Simulation summary

At the PBE+U level, KNiGeO4 (No. 9) shows a maximum local spin moment of 2.120 Bohr magnetons.

At the GLLB-SC level, NbCoPb (No. 216) (+3% biaxial strain in the (110) plane) shows a calculated bandgap energy of 0.95 eV.

At the r²SCAN level, MoSSe (P-3m1) shows a calculated minimum direct band gap of 1.697 eV.

At the MACE-MPA-0 (machine-learned potential) level, CSi9 (No. 160) shows a G_Hill of 45.03 GPa, a Hill-averaged Young's modulus of 115.4 GPa, a single-crystal elastic constant C11 of 149.5 GPa, a single-crystal elastic constant C12 of 54.63 GPa, a single-crystal elastic constant C13 of 50.55 GPa and a single-crystal elastic constant C33 of 183.2 GPa.